Crystal  Symmetry  Case  Method  Remark  Result
alpha-Al<sub>2</sub>O<sub>3</sub>  -  substitutional Rh impurity at the Al site, in its lowest form at each charge  r2SCAN  the supercell may bias an open shell's anisotropy; not checked against measurements  dE_f/dε_∥ ((001) biaxial strain, tension positive, charge state -1, E<sub>F</sub> = E<sub>VBM</sub>) -325 meV/%; dE_f/dε for uniaxial stress ∥ [100] (ε > 0 in tension, q = -1, E<sub>F</sub> = E<sub>VBM</sub>, min. over orientations) -142 meV/%; maximum strain derivative of the defect formation energy over orientations, uniaxial tension along [100], charge state -1, Fermi level at the VBM -86 meV/%
monoclinic HfO<sub>2</sub>  P2<sub>1</sub>/c  F–F complex (F<sub>O</sub>–F<sub>O</sub>), in its lowest form at each charge  DD-r2SCAN  the supercell may bias an open shell's anisotropy; not checked against measurements  dE_f/dε_∥ ((001) biaxial strain, tension positive, charge state -1, E<sub>F</sub> = E<sub>VBM</sub>) 27 meV/%; dE_f/dε (uniaxial stress ∥ [100], tensile ε > 0, q = -1, E<sub>F</sub> = E<sub>VBM</sub>) 25 meV/%
cubic O<sub>3</sub>Y<sub>2</sub>  Ia-3  substitutional Mn impurity at the Y site, in its lowest form at each charge  HSE06  the supercell may bias an open shell's anisotropy; not checked against measurements  (dE_f/dε_∥)_min over orientations, (001) biaxial strain, tension positive, q = 0 49 meV/%; maximum dE_f/dε over defect orientations for biaxial tensile strain in the (001) plane, charge state 0 142 meV/%; dE_f/dε for uniaxial stress ∥ [110] (ε > 0 in tension, q = 0, min. over orientations) 5 meV/%; rate of change of the formation energy with uniaxial-stress tensile strain along [110], q = 0, highest value over orientations 109 meV/%
InGaZnO4  P2/m  vacancy of Zn next to a vacancy of Zn, with its cations ordered, in its lowest form at each charge  HSE06  the supercell may bias an open shell's anisotropy; not checked against measurements  dE_f/dε_∥ ((001) biaxial strain, tension positive, charge state -1, E<sub>F</sub> = E<sub>VBM</sub>) -195 meV/%; dE_f/dε (uniaxial stress ∥ [100], tensile ε > 0, q = -1, E<sub>F</sub> = E<sub>VBM</sub>) -65 meV/%